First-principles data

Ba₆MgSnO₂ in #225 by r²SCAN+rVV10 => largest local moment 0.36 Bohr magnetons, spontaneous magnetization 0.07 T, magnitude of the spin polarization at the Fermi level 44 %, ferromagnetic stabilization energy relative to the lowest competing magnetic order 27 meV per magnetic atom
CoNbBr₆ in #5 by r²SCAN+U+rVV10 (remark: the magnetic order is undecided) => largest local moment 2.63 Bohr magnetons, spontaneous magnetization 0.10 T, ferromagnetic stabilization energy relative to the lowest competing magnetic order 1 meV per magnetic atom